First-principles data

compound; space group; theory; result
Cd4Hg3Se2Te5; P1, #1; rev-vdW-DF2; computed energy gap between occupied and unoccupied states 0.065 eV
Mg4SnSiO8; P3m1, #156; evGW@r2SCAN; "computed widest DOS gap near the Fermi level E_F 6.405 eV; computed energy gap between occupied and unoccupied states 6.405 eV"
titanium tin sulfide TiSn3S8; P3m1, #156; r2SCAN+D3(BJ); "a 3.603 Å; unit-cell edge length c 23.68 Å"
Y3BiC6N12; R3; hybrid DFT (HSE06); "ρ 3.257 g/cc; average nearest-neighbor distance 1.428 Å; a 6.531 Å; unit-cell edge length c 29.65 Å; average distance from Y to its 6 nearest neighbors 2.359 Å; average distance from Bi to its 6 nearest neighbors 2.442 Å"